At the RPBE level, substitutional Bi on the Mo site in trigonal MoWSeTe3 (P3m1) (1 out of 4) (remark: doubtful: the moment doesn't fit the electron count, so bands are partly filled on this k-mesh) shows a total spin magnetic moment of the cell of 1.125 μ_B and a maximum atom-resolved spin moment of 0.133 μ_B.